First-principles data

With WC, we obtain for Mg2Cd3Se3S2 (space group Cm, No. 8) (remark: doubtful: it includes the strain energy of another functional's geometry) an energy of mixing from Mg2Cd3Se5 and Mg2Cd3S5 in the Cm structure of 4.254 meV/atom.